Within rev-vdW-DF2, RhMgKF6 (No. 216) is found to have a magnetic moment of 0.00 μ_B/atom.
Within r²SCAN+rVV10, Zn2GeSe4 (No. 121) is found to have a magnetic moment of 0.00 μ_B/atom.
GeAsH (No. 156) was studied in HSE06+D3, where its magnetic moment equals 0.00 μ_B/atom.
Tl2Na2SiSe4 (No. 15) was studied in r²SCAN+rVV10, where its magnetic moment equals 0.00 μ_B/atom.
Within r2SCAN, Pb3Sb (Cmcm) is found to have a magnetic moment of 0.00 μ_B/atom.
BaSrO2 (Pmmn) was studied in r2SCAN, where its magnetic moment equals 0.00 μ_B/atom.
Within PBEsol, Zr4Ni4TlPb3 (P-43m) is found to have a magnetic moment of 0.00 μ_B/atom.
Pb2Zr2AsS2 (No. 166) was studied in r²SCAN+rVV10, where its magnetic moment equals 0.00 μ_B/atom.
Within r2SCAN, Ga5Au6Ca3 (No. 71) is found to have a magnetic moment of 0.00 μ_B/atom.
Within r2SCAN, RhZrSi (No. 62) is found to have a magnetic moment of 0.00 μ_B/atom.
Th2Si(P2O7)3 (P21/m) was studied in r2SCAN, where its magnetic moment equals 0.00 μ_B/atom.
Within r²SCAN+rVV10, Ag5Hg4P8Cl5 (C2/m) is found to have a magnetic moment of 0.00 μ_B/atom.
Within PBEsol, RbPt2B2 (C2/m) is found to have a magnetic moment of 0.00 μ_B/atom.
Within r2SCAN, BiNaF4 (No. 166) is found to have a magnetic moment of 0.00 μ_B/atom.
B20 PtAl (P213) was studied in r2SCAN, where its magnetic moment equals 0.00 μ_B/atom.
Within r2SCAN, Ag2CaGe2 (No. 139) is found to have a magnetic moment of 0.00 μ_B/atom.